First-principles data

DFT (PBEsol) run on orthorhombic Ti3Ru (Immm), biaxial ε_∥ = +1%, (001) plane finished: cell volume per atom = 15.4 Å3/atom
rMS-RPBEl run on cubic PdTl2Br6 (Fm-3m) finished: cell volume per atom = 35.2 Å3/atom
HSE06 hybrid DFT run on monoclinic Zn3Pt6CoNi2 (C2/m) (remark: doubtful) finished: cell volume per atom = 14.0 Å3/atom
PBEsol+SOC run on rhombohedral ordered Sc0.5In0.5N (R3m), +1.5% strain along [0001], no Poisson relaxation finished: calculated band gap = 1.14 eV
rMS-RPBEl run on rhombohedral PtF3 (R-3c) (remark: doubtful: it relaxed to a cell whose proportions differ from the given one's by over 8%) finished: cell volume per atom = 15.4 Å3/atom
PET-MAD-S 1.6 (machine-learned potential) run on orthorhombic PdAg5 (Cmmm), biaxial ε_∥ = +2.4%, (100) plane finished: min. optical phonon freq. at Γ (imag. as negative) = 78.93 cm⁻¹
DFT (PBEsol) run on TaW5Nb2 (I4/mmm) finished: min. optical phonon freq. at Γ (imag. as negative) = 142.0 cm⁻¹, phonon contribution to the basal-plane electrical resistivity at 300 K = 3.736 μΩ·cm, phonon-limited electrical resistivity ρ_c at 300 K = 3.762 μΩ·cm, λ_ep = 0.202, electron mean free path λ (300 K) = 22.77 nm
r2SCAN meta-GGA run on rhombohedral In2Al2P3As (R3m), +2% strain along [0001], no Poisson relaxation (remark: doubtful) finished: mean electronic dielectric constant ε_∞ = 8.855, long-wavelength refractive index n_∞ averaged over polarisation directions = 2.976
DFT (PBEsol) run on orthorhombic Li5NBr2 (Immm), applied [010]–[100] shear of +1.12% finished: min. optical phonon freq. at Γ (imag. as negative) = 80.21 cm⁻¹
Stillinger-Weber (force field) run on triclinic Cd4Hg2S4TeSe (P1) finished: VRH shear modulus G = 29.56 GPa, VRH-averaged elastic modulus E = 75.75 GPa, max. Γ phonon freq. (computed cell) = 362.7 cm⁻¹, alloy formation enthalpy from the Cm parent compounds Cd2HgS2Te and Cd2HgS2Se = 3.262 meV/atom, Poisson's ratio (Hill) = 0.281, polycrystalline longitudinal sound velocity = 3.981 km/s
rVV10 run on triclinic WMoSe2S2 (P1) finished: harmonic mean of the directional hole effective masses = 0.856 m_e, VRH shear modulus G = 33.15 GPa, VRH-averaged elastic modulus E = 82.53 GPa, max. Γ phonon freq. (computed cell) = 404.1 cm⁻¹, alloy formation enthalpy from the Cm parent compounds WMoSe4 and WMoS4 = -1.747 meV/atom, Poisson's ratio (Hill) = 0.245
DFT (PBEsol) run on tetragonal CdPbN2 (I-42d) finished: C44 = 57.47 GPa, Poisson's ratio (Hill) = 0.348, polycrystalline longitudinal sound velocity = 4.282 km/s, isotropic aggregate V_S = 2.066 km/s, Debye temperature derived from elastic moduli = 270.1 K
r2SCAN+D3(BJ) run on ZrW2MoSi8 (Pmmm) finished: cell volume per atom = 13.9 Å3/atom
SCAN run on trigonal TiZrTaSe6 (P3m1), biaxial ε_∥ = -0.75%, (0001) plane finished: electronic density of states near the Fermi level (within about 0.2 eV) = 0.361 states/eV per atom
PBEsol+D3(BJ) run on monoclinic Ba8P4SO (C2/m) (remark: doubtful: it includes the strain energy of another functional's geometry) finished: ΔH_f = -1.37 eV/atom
SCAN+rVV10 run on tetragonal Mg2ZnCdS4 (I-4) finished: cell volume per atom = 22.1 Å3/atom